First-principles data

| crystal | system | method | remark | result |
|---|---|---|---|---|
| the aqueous oxidation of the Si-H bond of Si(SiH3)3-H (a cluster model of silicon) by HO2⁻ | 6 further explicit waters, etchant at 1 mol/L, one-step oxidation | ωB97M-V/SMD//B3LYP-D4 | this method missed its lab check; probably too high, as this functional overestimates saddles with a long O-O bond | electronic energy of the transition state relative to the separated reactants (Si-O forms, H-O forms, Si-H breaks and O-O breaks) 45.8 kJ/mol |
| acid hydrolysis of the Sn–O bond in the SnO$_{2}$ cluster model Sn(OH)$_{3}$-OSn(OH)$_{3}$ by aqueous H$_{3}$O⁺ | 2 additional explicit water molecules, 1 M etchant, hydrolysis | ωB97M-V/SMD//B3LYP-D4 | this method missed its lab check; includes the metal's uptake of water; the metal may hold too few waters; forms with a further bridge, which can be much lower, were left out | electronic energy of the transition state relative to the separated reactants (Sn-O breaks) -110.8 kJ/mol |
| splitting of the silicon–nitrogen bond of SiF$_{2}$-NH in the SiF$_{2}$NH(SiH$_{2}$NH) ring, a molecular model of silicon nitride, through H$_{3}$O⁺-mediated acid hydrolysis in water | explicit solvation by 3 extra waters, 1 molar etchant, direct channel, not via an adduct | ωB97M-V/SMD//B3LYP-D4 | this method missed its lab check; no saddle was found, so a constrained structure stands in for it | electronic energy of the transition state relative to the separated reactants (Si-O forms, Si-N breaks and H transfer) -18.0 kJ/mol |